DFT results

[r2SCAN] Cu2ScInO4 (R-3m): mean atomic volume = 13.2 Å³/atom
[r2SCAN] monoclinic Cu1 In2 Na1 Se2 Te2 (#5): mean atomic volume = 30.3 Å³/atom